At the r²SCAN+U level, monoclinic CoP₂O₆ (cobalt metaphosphate) (C2/c, monoclinic) (at 600 K) shows a frequency at which the normalised accumulated lattice thermal conductivity for 100 nm crystallites reaches 50% of 76 1/cm and a frequency at which the normalised accumulated lattice thermal conductivity for 100 nm crystallites reaches 90% of 553 1/cm. According to r²SCAN, Pb8Zn(BO3)6 (R-3) (at 300 K) has a frequency at which the normalised accumulated lattice thermal conductivity for 100 nm crystallites reaches 50% of 27 1/cm. At the r²SCAN+U level, NaCoPO4 (P21/c) (at 300 K) shows a frequency at which the normalised accumulated lattice thermal conductivity for 100 nm crystallites reaches 90% of 145 1/cm. At the r²SCAN level, monoclinic Cu₃GeO₁₀P₂ (P2₁/m, monoclinic) (at 600 K) shows a frequency at which the normalised accumulated lattice thermal conductivity for 100 nm crystallites reaches 50% of 69 1/cm and a frequency at which the normalised accumulated lattice thermal conductivity for 100 nm crystallites reaches 90% of 261 1/cm.